Simulation summary

We ran r2SCAN with semicore states on an In atom (bonded to 5 O at 2.05 to 2.20 Å) (the lower in coupling of 2 such) in low-density a-InGaZnO₄ (ρ = 5.24 g/cm³) (defect-free, quenched sample 1) (remark: such values missed their lab check, which had only other elements; a learned potential made the glass; the sign means little, as η is near 1) and found that its quadrupole coupling C_Q of ¹¹⁵In is 258 MHz.
We ran HSE06-D3(BJ)//r2SCAN+rVV10 on the reaction O-H* + Hf(MeCp)2Me(OMe) → O-Hf(MeCp)2Me* + MeOH (first ligand exchange) on hydroxylated α-cristobalite SiO₂(101) with 4.9 single silanols per nm² (1.63 nm² cell) (remark: not checked against measurements) and found that its adsorption energy before reaction (negative if bound) is -1.21 eV, its reaction energy (from the separated reactants to the separated products) is -0.89 eV, its reaction energy (from the separated reactants to the separated products, at the best site found) is -1.01 eV, its reaction energy (from the separated reactants to the adsorbed products, before desorption) is -1.58 eV and its desorption energy of the gaseous product is 0.70 eV.